[GGA-PBEsol] monoclinic Sc3GaAl2N6 (Cm), +1.6% uniaxial strain along [001]: hole effective mass (harmonic mean over directions) = 0.580 m_0, energy difference ΔE with respect to the unstrained lattice = 2.285 meV per atom, applied uniaxial stress (σ > 0 for tension) = 3.963 GPa
[PET-MAD-S 1.6 (machine-learned potential)] trigonal Mg3Zn5S6Se2 (P3m1): G_VRH = 26.47 GPa, Hill Young's modulus EH = 69.79 GPa, elastic stiffness constant C11 = 102.8 GPa, elastic stiffness constant C12 = 48.73 GPa, elastic stiffness constant C13 = 38.12 GPa, elastic stiffness constant C33 = 120.5 GPa
[r²SCAN] tetragonal V5RuGe2 (P-4m2), -0.8% uniaxial strain along [100]: volume per atom = 13.1 Å³/atom
[SevenNet-0 (machine-learned potential)] monoclinic Au2In5 (C2/m): volume per atom = 24.7 Å³/atom